* α-cristobalite SiO2(101) with 4.9 single silanols per nm², reaction O-SiH(OH)2* + H2O → O-Si(OH)3* + H2 (co-reactant's ligand exchange; following O-H* + SiH(NMe2)3 → O-SiH(NMe2)2* + HNMe2 and then O-SiH(NMe2)2* + H2O → O-SiH(NMe2)(OH)* + HNMe2 and then O-SiH(NMe2)(OH)* + H2O → O-SiH(OH)2* + HNMe2; the grafted Si is bonded to one O of the surface), 1.63 nm² cell: rev-vdW-DF2//r2SCAN+rVV10 (remark: r2SCAN+rVV10 missed its lab check on barriers; a higher saddle may lie on the way) activation energy E<sub>a</sub> measured from the adsorbed state 1.74 eV, ΔE<sub>TS</sub> (vs. separated reactants) 1.03 eV, reverse energy barrier from the product state before desorption 1.96 eV
* hydrogen-terminated Ge(110) surface, reaction H* + H* → H2(g) (recombinative desorption) at two top atoms that face each other across a trough (Ge-H and Ge-H), 1.36 nm² surface cell: rev-vdW-DF2//r2SCAN+rVV10 (remark: r2SCAN+rVV10 missed its lab check on barriers) barrier height 1.47 eV, energy barrier of the reverse surface reaction, from adsorbed products 0.11 eV
* β-Si3N4(0001) with 6.0 NH2 and 6.0 NH per nm², reaction N-H* + N-Ga(NH2)2* → (N)2Ga(NH2)* + NH3 (condensation; following N-H* + GaMe3 → N-GaMe2* + CH4 and then N-GaMe2* + NH3 → N-GaMe(NH2)* + CH4 and then N-GaMe(NH2)* + NH3 → N-Ga(NH2)2* + CH4; the grafted Ga is bonded to one N and one NH2 of the surface), 1.50 nm² cell: HSE06-D3(BJ)//r2SCAN+rVV10 with a ωB97M-V cluster correction (remark: not checked against measurements; a higher saddle may lie on the way; the saddle covers only part of the step) activation energy E<sub>a</sub> 0.81 eV, reverse energy barrier from the product state before desorption 0.65 eV
* (111)-oriented silicon in which every top surface atom carries one Cl atom, etch step (*Si)3SiCl + H2O(g) → (*Si)3Si(OH) + HCl(g) (H2O replacing Cl), 1.15 nm² surface cell: HSE06-D3(BJ)//r2SCAN+rVV10 with a CCSD(T) cluster correction (remark: r2SCAN+rVV10 missed its lab check on barriers) E<sub>a</sub> (from the adsorbed state) 1.29 eV, ΔE<sub>TS</sub> vs. isolated reactants 1.19 eV, backward activation energy E<sub>a</sub>,b (adsorbed products as reference) 1.30 eV, largest forward energy span between any two states of the reaction profile, including desorption 1.29 eV